C on O's site next to N on O's site in alpha-Al2O3 in R-3c (charge 0, spin 1/2, about C1 symmetry, nucleus: Al with 5 O at 1.84 to 2.01 Å and 1 N at 1.92 Å, 2.81 Å from the atom with the most spin) was studied in PBEsol on HSE06 geometries (remark: the sign means little, as η is near 1), where its ²⁷Al nuclear quadrupole coupling constant (NQCC) equals 4.26 MHz.